orthorhombic Al4Ba7Ge9 (Fmm2)
functional: r2SCAN+rVV10
shear modulus: 31 GPa
Young's modulus: 75 GPa

tetragonal PbTm2Te (I41/amd)
functional: HSE06 hybrid DFT
remark: 4f levels left out
theoretical band gap: 0.00 eV